Computed values

1. Si₂Ge-back-bonded Ge dangling bond near the interface of SiO$_{2}$ with strain-free Si$_{0.25}$Ge$_{0.75}$(001), 0.9 Å into the Si0.25Ge0.75 from interface 1, total charge 0, reaction: Ge• + H2O → Ge-OH + H: RPBE (remark: one path at one site in one model; the released atom ends up bonded, not free; not checked against measurements) initial-state energy relative to the isolated neutral dangling bond and gas-phase H$_{2}$O 0.35 eV, E$_{TS}$ − E(DB⁰) − E(H$_{2}$O, gas) 1.28 eV